Calculated properties

| formula | symmetry | system | experimental value | theory | remark | result |
|---|---|---|---|---|---|---|
| ordered CaGa0.5Al0.5 | Cmcm | neutral Al vacancy, supercell size: 32 atoms | - | r2SCAN | - | density of electronic states g(E) within roughly 0.4 eV on either side of the Fermi level 0.559 states/eV per atom |
| Sc2HfZr3Zn6 | I4mm | - | - | PET-MAD-S 1.6 (machine-learned potential) | - | transverse elastic wave velocity in the polycrystal 1.962 km s⁻¹; Debye temperature ΘD from the average sound velocity 249.9 K |
| scheelite-type ZrSiO4 | - | S at the O position, substitution level 1/16 | - | PBEsol | - | ΔE_sub 5.22 eV |
| Ca3PtAl3Sn2 | P-62m | - | - | PET-MAD-S 1.6 (machine-learned potential) | - | atomic volume 22.6 A^3/atom |
| body-centered cubic V (111) | - | 3.4 Å thick | - | PBEsol+DMFT | - | maximum dynamically screened moment of a d shell in the paramagnetic state 0.346 μ_B; largest instantaneous d-shell moment m_inst 1.955 μ_B; quasiparticle mass enhancement 1.317 |
| SiO2 | P1 | S at the O position (site 8 of 8), substitution level 1/40 | undoped SiO2 (phase not stated): band gap 9.0 eV (indirect) | evGW0@r2SCAN | - | computed widest gap in the density of states around EF 8.561 eV; computed energy gap between occupied and unoccupied states 8.561 eV |
| 2H-CuAlO2 (10-10) | - | 7.4 Å thick | - | N12-SX | - | E_vac − E_VBM 5.14 eV |
| wolframite-type InVO4 | - | - | - | GAM | - | computed widest gap in the density of states around EF 1.663 eV; computed energy gap between occupied and unoccupied states 1.663 eV |
| Ag2CdGeS4 | Pna21 | Zn at the Cd position, substitution level 1/4 | - | PET-OMat-S (machine-learned potential) | - | ΔE_sub -0.25 eV |
| LaAuAs | P63/mmc | - | - | PBEsol | - | E_f -0.99 eV atom⁻¹ |
| In6AlP3As4 | Cm | neutral Al on the As site (site 3 of 4), 42 atoms per supercell, pure elements as reference | - | r2SCAN | - | ΔEf 0.98 eV |
| SrMgCu10 | Pmmm | - | - | HSEsol | - | density of electronic states g(E) within roughly 0.4 eV on either side of the Fermi level 0.267 states/eV per atom |
| KNa3O2 | Imma | - | - | HSE06 | - | density 2.091 g/cm^3; average nearest-neighbour interatomic distance 2.337 Å; unit-cell parameter a 7.332 Å; lattice constant b 7.399 Å; unit-cell parameter c 8.199 Å; mean separation ⟨d⟩ between potassium and its 3 closest neighbors 2.573 Å |
| Rb2N3I (100) | P4/mbm | 6.2 Å thick | - | HSE06 | - | computed lowest direct band-gap energy E_dir 4.787 eV |
| Y2Zn6Ge3 | P-62m | - | - | PBEsol | - | atomic volume 17.4 A^3/atom |
| Sc3FeIn3Ge2 | P31m | neutral Sc on the Ge site, 27 atoms per supercell, pure elements as reference | - | r2SCAN | - | ΔEf 3.46 eV |
| AgNCO | Cmcm | Cr at the Ag position, substitution level 1/8 | - | rVV10 | doubtful: the moment doesn't fit the electron count, so bands are partly filled on this k-mesh | net spin magnetic moment per cell 4.264 μ_B; maximum atom-resolved spin moment 3.272 μ_B |
| LaBi3In4O12 | Pm | - | - | r2SCAN | - | average electron effective mass 0.99 m_0 |
| CeTi2O6 (11-20) | P-31m | 10.1 Å thick | - | HSE06 | - | E_vac − E_VBM 8.12 eV |
| LiAg3Br4 | I-42m | neutral Ag vacancy (site 2 of 2), 32 atoms per supercell, pure elements as reference | - | r2SCAN | - | ΔEf 1.15 eV |
| Sr3CaFe4O12 | P4/mmm | Zn at the Fe position, substitution level 1/8 | - | HSE06 | doubtful: it includes the strain energy of another functional's geometry | ΔE_sub 2.32 eV |
| WAs2 | C2/m | Pt at the W position, dopant: Pt, 5% | - | r2SCAN | - | density of electronic states g(E) within roughly 0.4 eV on either side of the Fermi level 0.375 states/eV per atom |
| CsBr3 (11-20) | R-3m | 16.0 Å thick | - | r2SCAN | - | conduction band minimum below the vacuum level 4.34 eV |
| SrHOBr (11-20) | P63mc | 8.3 Å thick | - | PBEsol | - | computed band-gap energy 4.18 eV |
| BaIrPdO6 | P312 | - | - | MACE-MPA-0 (machine-learned potential) | - | minimum optical phonon frequency ω_min at the Γ point (imaginary modes negative) 82.08 1/cm |
| BaSr3Zr4O12 | Pm | La at the Zr position (site 1 of 2), substitution level 1/8 | - | optPBE-vdW | - | net spin magnetic moment per cell 0.954 μ_B; maximum atom-resolved spin moment 0.121 μ_B |
| Rh2Pd3 | - | (0001)-oriented film, ≈11-Å-thick layer, film plane {111} in the underlying cubic frame, outermost Rh exchanged for Cu | - | PBEsol | - | average nearest-neighbour interatomic distance 2.606 Å; thickness excluding van der Waals radii 8.665 Å; distance from a substituted site to the nearest host atom in the film 2.579 Å |
| MnS6F2 | C2/m | isolated sheet, 2 layers thick | - | r2SCAN+rVV10 | not the ground state | cleavage energy 0.41 J/m2 |
| BaZnGe3 | I4mm | Au at the Zn position, substitution level 1/5 | - | PBEsol+D3(BJ) | doubtful: it includes the strain energy of another functional's geometry | ΔE_sub -0.63 eV |
| orthorhombic perovskite ZnGeO3 | - | Co at the Ge position, substitution level 1/8 | - | PBEsol | - | net spin magnetic moment per cell 1 μ_B; maximum atom-resolved spin moment 0.672 μ_B |
| Mg3PdCu | Cmcm | - | - | HSE06 | - | density of electronic states g(E) within roughly 0.4 eV on either side of the Fermi level 0.278 states/eV per atom |
| Mg3ZrCu4 | R-3m | neutral Mg vacancy (8-fold site), 32-atom cell, from the pure elements | - | r2SCAN | - | ΔEf 2.05 eV |